First-principles data

According to WC, Si4GeC3 (space group P-43m) (remark: doubtful) has a density of states within about 0.4 eV of the Fermi energy of 0.117 states/eV per atom.